{"formula": "trigonal LiTlNpI₆", "sg": "#163", "xc": "r²SCAN+U", "formation energy relative to the convex hull [meV per atom]": 33, "density [g/cm^3]": 5.12}